First-principles data

Q: What does rev-vdW-DF2 give for hexagonal vanadium diboride?
A: The calculated band gap is 0.0 eV.
Experiment gives it a band gap of 0 eV (a metal, no gap).

Q: What does HSE06 give for wurtzite zinc sulfide (+1% equibiaxial strain in (0001))?
A: The calculated band gap is 3.5 eV.
In experiments on unstrained ZnS (2H, P63mc), the band gap is 3.91 eV (2 K, gap at Gamma).

Task: estimate the GW (G0W0 from PBE) result for Al2AsSb (P-4m2) (+2.4% uniaxial strain along [001], other dimensions held).
Answer: calculated band gap 1.3 eV

Q: What does PBEsol give for cubic SrF2 (Fm-3m) (-1.6% biaxial strain in the (001) plane)?
A: The calculated band gap is 6.9 eV.

Task: estimate the GFN1-xTB (tight binding) result for GeSi3 (P-4m2) (+2.4% biaxial strain in the (110) plane) (remark: doubtful: the gap is so narrow that the bands may be crossed or inverted).
Answer: calculated band gap 0.0 eV

Task: estimate the LDA result for tetragonal PbSe2 (lead diselenide) (P42/mnm, tetragonal).
Answer: calculated band gap 0.0 eV

Task: estimate the PBE0 result for altaite (lead telluride) (ε_biax = +2.25% in the (001) plane, all other strains zero).
Answer: calculated band gap 1.7 eV
Experimentally, unstrained PbTe (cubic, Fm-3m) has a band gap of 0.31 eV (298 K).

Task: estimate the GW (G0W0 from PBE) result for fluorite cadmium fluoride (Fm-3m, cubic) (under 9 GPa).
Answer: calculated band gap 5.8 eV
In the lab, CdF2 (Fm-3m) at ambient pressure shows a band gap of 8.0 eV (approximate).